Calculated properties

We ran r2SCAN+rVV10 on rescaled r2SCAN geometries on interstitial S in TiSi2 (Cmcm) (under 1 bar each of H2S and H2, if no compound forms) (remark: not checked against measurements) and found that its log10 of the solubility in S atoms per host atom (100 °C) is -69.8, its log10 of the solubility in S atoms per host atom (400 °C) is -39.8 and its log10 of the solubility in S atoms per host atom (800 °C) is -25.9.